According to EAM (force field), Al3Co (space group R-3m) (remark: doubtful: it relaxed to a cell whose proportions differ from the given one's by over 8%) has an elastic constant C44 of 36.13 GPa, a Poisson's ratio (Hill average) of 0.303, a longitudinal speed of sound in a polycrystal of 5.997 km/s, a transverse speed of sound in a polycrystal of 3.189 km/s and an elastic Debye temperature of 428.8 K.
According to rev-vdW-DF2, In2PCl (space group P-6m2) (at 2 GPa) has a volume of 30.2 Å³ per atom.
At the DFT (PBEsol) level, HfSr2GeO6 (space group Fm-3m) (remark: doubtful) shows a hole mass (harmonic mean over directions) of 1.155 m_e.
At the TASK level, HfZrPb2O6 (space group P4mm) shows a mean electron mass of 0.36 electron masses.
According to AM05, ZnSiCl6 (space group R-3) has a theoretical band gap of 2.34 eV.
At the DFT (PBE) level, ScAlO3 (space group R32) shows a theoretical smallest direct gap of 4.583 eV.
According to DFT (PBEsol), MnZnO3 (space group R32) has a volume of 9.6 Å³ per atom.
According to DFT (PBEsol), Ni6Pt5Mn (space group P4/mmm) (+1% biaxial strain in the (001) plane) has a density of states within about 0.4 eV of the Fermi level of 1.467 states/eV per atom, a spin polarisation near the Fermi level of -22.42 %, a largest spin moment on one atom of 3.317 μB, an energy relative to the unstrained cell of 1.646 meV/atom and a mean in-plane stress, positive in tension of 1.963 GPa.
According to SevenNet-l3i5 (machine-learned potential), Bi2LiNaO6 (space group R3) has an elastic constant C44 of 9.26 GPa, a Poisson's ratio (Hill average) of 0.326, a longitudinal speed of sound in a polycrystal of 3.541 km/s, a transverse speed of sound in a polycrystal of 1.798 km/s and an elastic Debye temperature of 248.4 K.
According to DFT (PBE), wurtzite Si0.5Ge0.5 (space group P63mc) has a lowest optical phonon at the zone centre (negative if imaginary) of 70.65 cm⁻¹.
According to DFT (r2SCAN), RuAs (space group Pnma) (-3% uniaxial strain along [001]) has a density of states within about 0.2 eV of the Fermi level of 0.890 states/eV per atom, an energy relative to the unstrained cell of 6.111 meV/atom and a uniaxial stress, positive in tension of -2.794 GPa.
According to PW91, RuCoSi4 (space group P4/mmm) has a theoretical band gap of 0.00 eV.